Computed values

Crystal, Symmetry, Case, Theory, Remark, Result
CsC₂N₅, C2/c, Caᵢ, DFT-r2SCAN, for that concentration alone, binding energy (BE) of one additional Ca atom 0.53 eV
La₅Ge₂C₂, Pbam, -, r2SCAN+rVV10, -, D_calc 6.30 g/cm³; decomposition energy (negative if stable) -26 meV per atom; crystal binding energy relative to isolated atoms 5.63 eV per atom; electronic DOS g(E_F) 0.17 per eV per atom
orthorhombic V₂Mn₃O₈, -, -, r2SCAN+U+rVV10, the magnetic order is undecided, magnetic moment per atom 0.38 μ_B/atom
IrNaGe, Pnma, -, DFT-r2SCAN, -, G 39 GPa; elastic modulus 106 GPa
Ta3W6Mo, P4/mmm, -, DFT-r2SCAN, -, D_calc 17.65 g/cm³; decomposition energy (negative if stable) 4 meV per atom; crystal binding energy relative to isolated atoms 7.85 eV per atom; electronic DOS g(E_F) 0.38 per eV per atom
Tc2FeSi, Pmn21, -, DFT-r2SCAN, -, E_f -0.16 eV per atom
CeK₂O₃, C2/m, -, DD-r2SCANH with spin-orbit coupling, -, difference between the lowest direct and fundamental band gaps (E_dir − E_g) in DD-r2SCANH 0.02 eV
AlPt₂Mg₃, Fd-3m, -, DFT-r2SCAN, -, D_calc 7.90 g/cm³; decomposition energy (negative if stable) -24 meV per atom; crystal binding energy relative to isolated atoms 4.20 eV per atom; electronic DOS g(E_F) 0.37 per eV per atom
Ba₂SiS₄, P2₁/m, -, DD-RSH-CAM with spin-orbit coupling, -, calculated band gap 4.95 eV
AgRbO₂, Cmcm, -, DFT-r2SCAN, -, ε_∞ (r2SCAN) 3.79
Ir₆Sc₁₇SbO₃₆, P1, -, r2SCANh, -, magnetic moment per atom 0.00 μ_B/atom
β-VO(SO4), Pnma, -, "r2SCAN+U (on a learned potential's structures, which DFT didn't relax again where its forces were small, with any size correction from that potential's own relaxations)", here with no correction for the supercell's size, 3D migration barrier of interstitial H 0.97 eV
B1 MnO, -, -, r2SCAN+U+rVV10, -, magnetic moment per atom 0.00 μ_B/atom
Sn₂AgTe₃(010) surface, Immm, -, r2SCAN+rVV10, -, γ_surf 0.39 J m⁻²
Ag3CdSi2AsSe5, P1, no spin, r2SCAN+rVV10, -, calculated band gap 0.63 eV
PbRhTb, P-62m, -, DFT-r2SCAN, 4f moments left out, magnetic moment per atom 0.00 μ_B/atom
rocksalt TaC, -, isolated As impurity, DFT-r2SCAN, -, ΔH_sol(As on C site) 3.37 eV; C-site substitutional solution enthalpy of As at solute saturation 3.67 eV; change in supercell volume on replacing one carbon atom with arsenic 13.3 Å3
Zn15OsO16, P1, (10-1) surface, DFT-r2SCAN, -, γ_surf 0.94 J m⁻²
TiCaO₃(01-12) surface, R-3, -, DFT-r2SCAN, -, ionization potential (IP) 5.70 eV
Cu2CdSiSe3S, Cm, (11-2) surface, r2SCAN+rVV10, -, γ_surf 0.60 J m⁻²
NiNdSi₂, Cmcm, -, DFT-r2SCAN, -, V/N 17.2 Å³ per atom
langasite-type ZrGa₅La₃O₁₄, -, -, DFT-r2SCAN, -, G 48 GPa; elastic modulus 128 GPa
iridarsenite (IrAs2), P21/c, -, r2SCAN+rVV10, -, E_f -0.56 eV per atom
V₃Sc₂O₈, C2/m, -, DFT-r2SCAN, -, bulk modulus 189 GPa